Computed values

compound; symmetry; case; theory; remark; result
CuAu-I ordered InGaAs2; P-4m2; vacancy of Ga next to interstitial H, In and Ga in alternate (001) planes (the real alloy is mostly random), charge -2, atom: Ga with 4 As at 2.42 to 2.52 Å, 4.1 Å from the defect; r2SCAN meta-GGA; -; "Ga Bader charge q (ground state) 0.64 e; defect-induced change in the Bader charge on gallium -0.04 e"
Ag_2 cluster on the clean MgO(100) surface; -; lowest in energy among the heaped or upright isomers; r2SCAN+rVV10; -; "shortest Ag-Ag bond length in the cluster 2.52 Å; min. distance to a surface oxygen atom 2.21 Å; sum of the Bader charges of the cluster atoms -0.17 e; μ_spin(cluster), Hirshfeld 0.0 μB; energy to detach the cluster from the support with its shape held frozen (positive if bound) 1.14 eV"
interstitial H near the interface of SiO2 on the polar faces of 4H-SiC; -; 4.1 Å into the amorphous SiO2 from interface 2, the C face, (000-1), of 4H-SiC against SiO2, bonded to 1 O at charge +1, bonded to 1 Si at charge -1; HSE06 hybrid DFT; "one site in one model; a metastable level; this method missed its lab check; includes rebonding"; configuration-coordinate difference ΔQ between the +1 and 0 charge states 5.9 amu^½ Å
bare (001) face of TiSi₂ in the C54 structure versus a-SiO₂ with an areal OH density of 4.1 nm⁻²; -; "initial uptake of tricarbonyl(trimethylenemethane)ruthenium after the inhibitor (dimethylamino)trimethylsilane (100 Pa; a layer with a one-molecule gap in each cell wherever it stays), precursor gas at 10 Pa"; transition-state theory on r2SCAN+rVV10 (no better than guessing on published processes); "this method missed its lab check on sticking probabilities; first steps on ideal surfaces, not a film's selectivity; one patch of a glass that a learned potential made; the reference surface relaxed to a lower form; the slab has a lower form; this approach missed its lab check on selectivity; uptake on SiO2 is rough; uptake on TiSi2(001) is rough"; lg of the uptake rate on TiSi₂(001) relative to that on SiO₂, at 150 °C 18.1
ZB Al₀.₇₅Sc₀.₂₅N containing silicon dopants on 6.25% of cation sites and compensating cation vacancies at a site fraction of 2.08%; -; cell and ions relaxed to zero stress, single Al₃₂Sc₁₂Si₃N₄₈ SQS cell; HSE06 on r2SCAN+rVV10 geometries; this method missed its lab check; calculated bandgap energy (counting any defect levels) 3.0 eV
clean (010)-oriented NiSi surface (Pnma convention, b shorter than a and c); -; "C atom (in CO; bonded to O, and to Ni of the surface) of reacted Cr(CO)6 (split into C5CrO5 (on Ni and Si) and CO (on Ni)), surface coverage 0.89 nm⁻²"; PBEsol ΔSCF on r2SCAN+rVV10 geometries; "its lab check passed, but had no case like this; the thin slab distorts; the surface is metastable, as it has a lower form; other products may be lower"; binding energy of the C 1s photoemission line (zero at the Fermi level, calibrated using one measured line) 286.18 eV
an O vacancy in amorphous In2O3; -; 180-atom sample no. 2, Fermi level at the conduction band minimum, against ½O2; HISS; "a learned potential made the glass; not checked against measurements; corrected for the glass's own relaxation"; formation plus migration energy for long-range diffusion, from the lowest-energy site, charge state +2 3.15 eV
amorphous HfO₂/amorphous InGa₃Zn₂O₈ heterostructure; -; interface (1); r2SCAN meta-GGA; "one small model of the interface; the same calculation in HSE06 missed its lab check"; "height of the valence band edge of amorphous InGa₃Zn₂O₈ above that of amorphous HfO₂ -0.45 eV; electron barrier height from the amorphous InGa₃Zn₂O₈ CBM to the amorphous HfO₂ CBM 3.19 eV"